Computed values

(0001)-oriented SnBi2Sb2 surface (P3m1, No. 156)
functional: r2SCAN+rVV10
surface energy: 0.35 J m⁻²

Sc2Hg2O (Fd-3m), (211) surface
functional: r2SCAN+rVV10
surface energy: 1.13 J m⁻²

(110)-oriented Ba2LaAgTi4O12 surface (I4/mmm, No. 139)
functional: r²SCAN
surface energy: 1.18 J m⁻²

TiTaPt4Zn2 (P4/mmm), (112) surface
functional: r²SCAN
surface energy: 1.57 J m⁻²

(01-15)-oriented Mn2Co4InSn surface (R-3m, No. 166)
functional: r²SCAN
surface energy: 1.78 J m⁻²

(110)-oriented Ta5VRe4 surface (P4/mmm, No. 123)
functional: r²SCAN
surface energy: 3.25 J m⁻²

(111)-oriented LaNdRhIrO6 surface (P2_1, No. 4)
functional: r²SCAN
remark: may be polar
surface energy: 1.76 J m⁻²

(011)-oriented RhSn surface (Pnma, No. 62)
functional: r²SCAN
surface energy: 1.28 J m⁻²

(101)-oriented BeGeN2 surface (P-4m2, No. 115)
functional: r²SCAN
remark: may be polar
surface energy: 3.17 J m⁻²

(110)-oriented Sc3ZnC surface (Pm-3m, No. 221)
functional: r²SCAN
surface energy: 1.46 J m⁻²

Dy3PbC (Pm-3m), (110) surface
functional: r²SCAN
surface energy: 1.28 J m⁻²

HfPo2Te3 (Cmcm), (021) surface
functional: r2SCAN+rVV10
surface energy: 0.25 J m⁻²

Lu3SiSe2 (Immm), (150) surface
functional: r²SCAN
surface energy: 0.78 J m⁻²

(201)-oriented Zr6PbTe surface (Pm-3, No. 200)
functional: r2SCAN+rVV10
surface energy: 1.58 J m⁻²

(11-2)-oriented Ga3AsS3 surface (Cm, No. 8)
functional: r2SCAN+rVV10
surface energy: 0.73 J m⁻²

(10-12)-oriented Lu2AsTe surface (P6_3/mmc, No. 194)
functional: r2SCAN+rVV10
surface energy: 1.22 J m⁻²

(0001)-oriented Ca2Pt3O8 surface (R-3m, No. 166)
functional: r²SCAN
surface energy: 0.95 J m⁻²

(11-2)-oriented PbSnGe2Te4 surface (Cm, No. 8)
functional: r2SCAN+rVV10
surface energy: 0.40 J m⁻²

(11-22)-oriented Ti5RhSb3 surface (P6_3/mcm, No. 193)
functional: GGA-PBEsol
surface energy: 1.38 J m⁻²

MgHg2 (P6222), (0001) surface
functional: r²SCAN
surface energy: 0.29 J m⁻²

(010)-oriented TiGeO4 surface (Cmmm, No. 65)
functional: r²SCAN
surface energy: 0.81 J m⁻²

AlGe2Si2As (P3m1), (11-23) surface
functional: r²SCAN
remark: may be polar
surface energy: 1.30 J m⁻²

(201)-oriented BaInSbF surface (P4/nmm, No. 129)
functional: r2SCAN+rVV10
surface energy: 0.35 J m⁻²

(021)-oriented LaGaGeO5 surface (Pbam, No. 55)
functional: r²SCAN
surface energy: 1.03 J m⁻²

K2NaTeSe2Cl (Amm2), (100) surface
functional: r2SCAN+rVV10
surface energy: 0.35 J m⁻²

(10-12)-oriented In2WO4 surface (P-3m1, No. 164)
functional: r²SCAN
remark: perhaps lowered by a distortion
surface energy: 0.02 J m⁻²

(100)-oriented ordered Mg0.5Zn0.5SiAs2 surface (I-4, No. 82)
functional: r²SCAN
surface energy: 0.86 J m⁻²

(100)-oriented BaAl3 surface (Cmcm, No. 63)
functional: r²SCAN
surface energy: 0.75 J m⁻²

Nb5GeSb2 (I4/mcm), (101) surface
functional: r2SCAN+rVV10
surface energy: 1.75 J m⁻²

(110)-oriented Ag3Sn2Si3P6 surface (I-43m, No. 217)
functional: r²SCAN
remark: may be polar
surface energy: 0.84 J m⁻²

(01-12)-oriented MnV5Cl12 surface (P-3m1, No. 164)
functional: r2SCAN+U+rVV10
surface energy: 0.50 J m⁻²

Rb4FeCrO8 (P21/m), (010) surface
functional: r²SCAN
surface energy: 0.29 J m⁻²